Simulation summary

When rhombohedral Na$_{3}$O$_{8}$PtSc$_{3}$ (R-3m) is calculated with r2SCAN meta-GGA, the valence-band separation E$_{v1}$ − E$_{v2}$ is 0.08 eV.